Computed values

* non-crystalline HfO2 carrying 6.7 OH per nm² of surface, surface Hf atom (bonded to 6 O, and to N of the adsorbate; 3.2 Å below the adsorbate-free surface's top heavy atom) beside intact adsorbed HNEtMe, surface coverage 0.84 nm⁻²: PBEsol ΔSCF on r2SCAN+rVV10 geometries (remark: its lab check passed, but had no case like this; one small patch, and a learned potential made the glass; less sure for a transition metal in a compound) hafnium 4f7/2 core-electron binding energy shift (ΔCEBE) from the same level in the substrate 0.19 eV